Calculated properties

Calculations on WTa2 in Fmmm with SevenNet-0 (machine-learned potential) yield a ΔEf of -0.11 eV/atom. Calculations on W2GeSi3 in I4_1md (uniaxial strain ∥ [001]: +2%) with DFT (PBEsol) yield a mean density of states in a window of roughly ±0.4 eV centred on EF of 0.178 states/eV per atom. Calculations on Ti4CoNi3Si4 in Pm (under biaxial strain of -1% in the (001) plane) with DFT (PBE) yield a unit cell dimension a of 6.092 angstrom, a b-axis length of 3.624 angstrom, a c of 7.067 angstrom, a density ρ of 5.734 g/cc, an average nearest-neighbor distance of 2.385 angstrom and a shortest Si–X distance (X in the first shell) of 2.279 angstrom. Calculations on MoIr3 in Pm-3m with MACE-MPA-0 (machine-learned potential) yield a lowest zone-center optical phonon frequency (negative if imaginary) of 105.1 cm⁻¹. With DFT (PBE), we obtain for alpha-quartz SiO2 in P3_221 (under biaxial strain of +3% in the (0001) plane) (remark: doubtful) an out-of-plane strain ε⊥ for the (0001) orientation of -0.644 %. Calculations on Sr2SnTiO6 in P4/mmm with TPSS yield a mean atomic volume of 12.9 Å³/atom. Calculations on PtFe3 in P4/mmm with DFT (PBEsol) yield a lowest zone-center optical phonon frequency (negative if imaginary) of 139.6 cm⁻¹. Calculations on Pb2BiTaO6 in R-3 with DFT (PBE) yield a mean atomic volume of 15.5 Å³/atom. Calculations on TlSbO3 in R-3 with LAK (remark: doubtful) yield a me* of 0.72 m0. Calculations on a freestanding sheet of As2Se3 (+0.8% equibiaxial in-plane strain) with HSE06@PBE yield an electron affinity χ of 3.47 eV. Calculations on Sc3In2N5 in Immm with DFT (PBEsol) (remark: doubtful) yield a static k value of 45.5. Calculations on a freestanding sheet of SnSb2Te4 (-1% equibiaxial in-plane strain) with PBE+SOC yield an ionization potential (IP) of 4.60 eV. Calculations on Ga2NAs in R3m (uniaxial strain ∥ [1-100]: +1.5%) with DFT (PBE) yield a mean density of states in a window of roughly ±0.2 eV centred on EF of 0.136 states/eV per atom, an E_strain of 1.279 meV/atom and a uniaxial stress (+ tensile, − compressive) of 1.396 GPa. With DFT (PBE), we obtain for CuO in P4_2/mmc (under biaxial strain of +1.5% in the (001) plane) an out-of-plane strain ε⊥ for the (001) orientation of -1.023 %. Measurements on AlSb (phase not stated) find a smallest direct gap of 2.38 eV (25 K). With HSE06@PBE, we obtain for wurtzite AlSb a calculated min. direct gap of 1.603 eV. With DFT (r2SCAN), we obtain for HfSn2GeO8 in Pmmm a me* of 0.28 m0. Calculations on CoPt in Pm-3m with EAM (force field) (remark: doubtful: the cell is unstable against strain in DFT) yield a bulk elastic modulus of 233 GPa. Calculations on hcp Cd in P63/mmc (at 2 GPa) with DFT (PBEsol) (remark: without LO-TO splitting) yield a maximum zone-center phonon frequency (no LO-TO splitting) of 118 cm⁻¹. With DFT (r2SCAN), we obtain for TiSiN2O in Cc a mean atomic volume of 14.1 Å³/atom. Calculations on YLu2F9 in P-3m1 (uniaxial strain ∥ [11-20]: +1%) with DFT (PBEsol) (remark: doubtful) yield a unit cell dimension a of 3.875 angstrom, a c of 12.85 angstrom, an average nearest-neighbor distance of 2.206 angstrom, a shortest Lu–X distance (X in the first shell) of 2.132 angstrom and a longest center-to-vertex distance in the Lu coordination polyhedron of 2.297 angstrom. Calculations on Hf2Zr2TiS10 in R-3m with DFT (PBEsol) yield a ΔEf of -1.30 eV/atom. Calculations on HfGeO4 in Cmmm with DFT (LDA) (remark: without LO-TO splitting) yield a maximum zone-center phonon frequency (no LO-TO splitting) of 820 cm⁻¹. With DFT (PBEsol), we obtain for ZrFe4Al8 in I4/mmm (spins alternating (110) planes) a density ρ of 4.932 g/cc and an average nearest-neighbor distance of 2.531 angstrom. With vdW-DF-C09, we obtain for GeSb2S4 in R3m a mean atomic volume of 22.9 Å³/atom.